* ZrHgS2 (R-3m): LAK (remark: doubtful: it includes the strain energy of another functional's geometry) energy of formation -1.36 eV per atom
* HfAg3S4 (P-43m): vdW-DF2 (remark: without LO-TO splitting) top optical phonon 335 cm⁻¹
* HfTaZn (Fmmm): r²SCAN resistivity at 300 K 51.4 μΩ cm
* AgNCO (Cmcm), +1.6% biaxial strain in the (010) plane: rVV10 lowest optical phonon at the zone centre (negative if imaginary) 26.57 cm⁻¹